DFT results

compound; space group; system; theory; remark; result
monoclinic LaIrCo₂; C2/m; -; SevenNet-0 (machine-learned potential); without LO-TO splitting; highest Γ-point phonon frequency 204 1/cm
cubic PtAg₃; Pm3̄m; under uniaxial strain of +2% in the [111] direction; PBEsol; -; V/N 16.2 Å3/atom
orthorhombic Y₂SSe₂; Immm; ε_biax = +3% in the (100) plane, all other strains zero; HSE06; -; calculated VBM–CBM gap 2.05 eV
orthorhombic SrAgAsO₄; Cmcm; -; r2SCAN+D3(BJ); -; "wavenumber of the lowest-lying optical phonon at the Brillouin zone centre (negative if imaginary) 30.96 1/cm; ε_∞ (isotropic average) 3.421; orientationally averaged refractive index in the long-wavelength limit 1.849"
AlHfTaO6; P42nm; -; r2SCAN+D3(BJ)-ATM; -; electron band mass 1.08 m₀
β-Si₃N₄; -; uniaxial [112̄0] strain of -2.25%, laterally clamped; MS1; -; "strain energy per atom 7.800 meV/atom; σ (uniaxial, tension positive) -9.826 GPa"
MgIn2Se4; I-42m; -; HSE06; -; "lattice constant a 5.821 Å; cell length c 11.94 Å; ρ_calc 4.678 g/cm3; mean nearest-neighbour (NN) spacing 2.593 Å; shortest Mg–neighbor distance in the first coordination shell 2.588 Å; distance from magnesium to the furthest atom in its first coordination sphere 2.588 Å"
rhombohedral SbAlSe₃; R3m; -; LDA; doubtful: the gap is so narrow that the bands may be inverted; hole effective mass m_h* harmonically averaged over directions 0.234 m₀
benitoite-type BaSi₄O₉; -; -; rigid-ion Morse (force field); -; V/N 12.9 Å3/atom
SnSi2Ge3; Cm; +2% biaxial strain in the (001) plane, other dimensions held; r²SCAN; -; "mean nearest-neighbour (NN) spacing 2.460 Å; shortest Sn–neighbor distance in the first coordination shell 2.621 Å; distance from tin to the furthest atom in its first coordination sphere 2.688 Å"
hexagonal Zr₃Cu₂AuAl₃; P6̄2m; -; PET-MAD-S 1.6 (machine-learned potential); -; "isotropic shear modulus μ (Hill approximation) 63.45 GPa; Hill-averaged Young's modulus 163.1 GPa; C11 197.5 GPa; C12 84.63 GPa; C13 97.55 GPa; C33 184.2 GPa"
BaSiF6; Fm-3m; +4.5% biaxial strain in the (001) plane, other dimensions held; PBEsol; doubtful: two programs disagree under PBEsol; strain energy per atom 25.72 meV/atom
tetragonal Ca₃AlN₃; P4/mmm; under uniaxial strain of -1% in the [001] direction; PET-OMAD-S (machine-learned potential); -; V/N 15.7 Å3/atom
hexagonal WPt₅; P6̄2m; under uniaxial strain of +1% in the [11̄00] direction; r²SCAN; -; V/N 15.3 Å3/atom
monoclinic PdTeSe; P2₁/c; under uniaxial strain of +1.6% in the [010] direction; r2SCAN+rVV10; -; V/N 22.6 Å3/atom
trigonal Ga₂AlAs₃; P3m1; -; r²SCAN; -; "ρ_calc 4.750 g/cm3; mean nearest-neighbour (NN) spacing 2.453 Å; lattice constant a 4.011 Å; cell length c 9.817 Å; average of the 4 shortest interatomic distances from the As site 2.455 Å"